low-density amorphous structure of InGaZnO4 at 5.53 grams per cubic centimetre, O atom (bonded to 1 In, 1 Ga and 1 Zn; 2.71 Å from the defect) at an O vacancy (charge 0; the missing O was bonded to 3 In and 1 Ga; nearest metals In at 1.7 Å, Ga at 1.8 Å, In at 2.4 Å, In at 2.6 Å and Zn at 3.3 Å) / r²SCAN (remark: not checked against measurements; a learned potential made the glass; with the core hole its sign may differ) / O 1s binding energy shift without final-state effects, relative to the O average in the defect-free film -0.20 eV / initial-state ΔBE(O 1s) vs. the same atom without the defect 0.23 eV